DFT results

r2SCAN+rVV10 gives B2 In1 N2 P1 (P3m1, trigonal) a density of states within about 0.2 eV of the Fermi level of 0.121 states/eV per atom.